At the r2SCAN+D3(BJ) level, C1 O2 [#60] (under 3 GPa) shows an average electron effective mass of 0.76 m_0.
According to r2SCAN+D3(BJ), ordered Ga$_{0.5}$Al$_{0.5}$Te [#187] has an average electron effective mass of 0.40 m_0.
At the r2SCAN+D3(BJ) level, ordered SnS$_{1.5}$Se$_{0.5}$ [#156] ((0001) biaxial strain, ε = +2%) shows an average electron effective mass of 0.39 m_0.
According to BLYP, Li2 Sc1 Te4 Y1 [#74] has an average electron effective mass of 0.45 m_0.
At the mBJ level, 8H-SiC [#186] ((11-20) biaxial strain, ε = -1.6%) shows an average electron effective mass of 0.41 m_0. In experiments on unstrained SiC (phase not stated), the electron mass is 0.6 m_e.
At the r2SCAN level, stannite-type CuMn$_2$InSe$_4$ [#121] (under uniaxial strain of +1% in the [110] direction) shows an average electron effective mass of 0.23 m_0.
At the rev-vdW-DF2 level, C$_{20}$H$_8$N$_2$S$_4$ [#4] (under 4.5 GPa) shows an average electron effective mass of 5.64 m_0.
According to r2SCAN, chalcopyrite CdSnP2 [I-42d] (+2% biaxial strain in the (100) plane) has an average electron effective mass of 0.06 m_0. Experiment gives unstrained CdSnP2 (chalcopyrite, I-42d) an electron mass of 0.036 m_e (300 K).
At the r2SCAN level, cubic GaN shows an average electron effective mass of 0.17 m_0. In experiments on it, the electron mass is 0.15 m_e (zincblende).
At the HSE06+D3(BJ) level, C$_{30}$H$_{36}$Br$_2$N$_2$O$_4$ [#2] (under 1.5 GPa) shows an average electron effective mass of 2.87 m_0.
According to mBEEF, C14H8Se2 [P21/c] (on the lattice of C14H8S2) has an average electron effective mass of 2.03 m_0.
According to r2SCAN+D3(BJ), S8 Ti1 W2 [#164] has an average electron effective mass of 1.03 m_0.